Calculated properties

| compound | space group | system | method | remark | vacuum work function [eV] |
|---|---|---|---|---|---|
| (100)-oriented BaCuGe3 surface | I4mm | film thickness 6.8 Å | r2SCAN+SOC | - | 3.7 |
| (100)-oriented SrPdRuGe2 surface | I-4m2 | film thickness 4.2 Å | optB88-vdW | - | 4.0 |
| CaIr2Sn2 | P4/nmm | (110) surface, 8.7 Å film | HSE06 hybrid DFT | - | 4.2 |
| LaFe | R-3m | (11-20) surface, 3.9 Å film | GGA-PBEsol | - | 3.1 |
| (101)-oriented Y3Pd2Al surface | P4/mmm | film thickness 9.9 Å | WC | - | 2.9 |
| LaScNi2Ga2 | P-3m1 | (10-10) surface, 3.7 Å film | r2SCAN meta-GGA | - | 4.4 |
| (100)-oriented In3Sn surface | I4/mmm | film thickness 4.7 Å | r2SCAN meta-GGA | - | 4.2 |
| (101)-oriented HfTi2Ge2 surface | P4/mbm | film thickness 12.2 Å | r2SCAN+SOC | - | 3.8 |
| (100)-oriented Mg3WRh4 surface | I4/mmm | film thickness 8.7 Å | r2SCAN+D3(BJ)-ATM | - | 4.4 |
| (110)-oriented HfPdCu surface | I4mm | film thickness 11.9 Å | BLYP | - | 3.6 |
| InSn2 | - | (001)-oriented film, thickness ≈ 7 Å, Sb substituted for the outermost Sn | r2SCAN meta-GGA | - | 4.6 |
| Hf3Ti2C2N3 | Imm2 | (010) surface, 8.9 Å film | HSE12 | - | 2.6 |
| (100)-oriented ScHfCu surface | P4/nmm | film thickness 4.7 Å | r2SCAN meta-GGA | - | 3.6 |
| (110)-oriented W5Mo surface | P4/mmm | film thickness 6.7 Å | GGA-PBEsol | - | 4.9 |
| (110)-oriented FeCu8 surface | I4/mmm | film thickness 10.7 Å | r2SCAN meta-GGA | not the ground state | 4.5 |
| Ca3PdIn3Ge2 | P-62m | (10-10) surface, 12.6 Å film | r2SCAN+SOC | - | 3.2 |